We ran DD-PBE0 on HSE06 geometries on Si on Al's site in alpha-Al2O3 in R-3c (charge 0, spin 1/2, about C3 symmetry, nucleus: Al with 6 O at 1.80 to 1.98 Å, 3.7 Å from the atom with the most spin, mean of 3 alike) (remark: this charge is never the stable one; the isotropic part lacks core polarization) and found that its a_iso(²⁷Al) is 10.5 MHz and its b(²⁷Al) = (A∥ − A_iso)/2 is 0.88 MHz.

When the N self-interstitial in AlN (charge 0, spin 1/2, about Cs symmetry, nucleus: Al with 4 N at 1.83 to 1.88 Å, 1.83 Å from the atom with the most spin) is calculated with HSE06 (remark: the isotropic part lacks core polarization), the a_iso(²⁷Al) is -23.9 MHz and the b(²⁷Al) = (A∥ − A_iso)/2 is 0.59 MHz.